1. PtGeS2Se [C2/m, monoclinic]: r2SCAN+rVV10 (remark: without LO-TO splitting) ω_max(Γ) 412 cm^-1
2. BaSr3Sn2S8 [C2, monoclinic]: HISS calculated bandgap energy 4.11 eV
3. YAl3N4 [I-42m, tetragonal]: EV93 calculated minimum vertical band gap 3.325 eV
4. NbAuAl [I4mm, tetragonal]: MACE-MPA-0 (machine-learned potential) ΘD (elastic) 313.7 K
5. HfTiSe2Te2 [Pm], +0.5% biaxial strain in the (100) plane: rVV10 volume per atom 27.2 Å³ per atom
6. La2O2Te [I4/mmm, tetragonal], uniaxial strain ∥ [110]: +0.75%: DFT-HSE06 calculated bandgap energy 2.76 eV
7. CdHg2Be2Te5 [R3m, rhombohedral]: PET-OMAD-S (machine-learned potential) (remark: without LO-TO splitting) ω_max(Γ) 474 cm^-1
8. Be4ZrTi [Immm, orthorhombic], ε_biax = -0.5% in the (001) plane: DFT-HSE06 calculated bandgap energy 0.00 eV